DFT results

## hafnium oxide (HfO$_2$) (space group Pca2$_1$), complex of a F atom occupying an O lattice site and a Sr atom occupying a Hf lattice site, charge 0, spin 1/2, on the O site with 3 Hf at a mean 2.10 Å, about C1 symmetry, nucleus: Hf with 7 O at 2.02 to 2.27 Å, 2.08 Å from the atom with the most spin
r2SCAN on HSE06 geometries results
remark: this charge is never the stable one; the electron may be partly the host's own
net spin within the atom's Voronoi cell: -0.013 electrons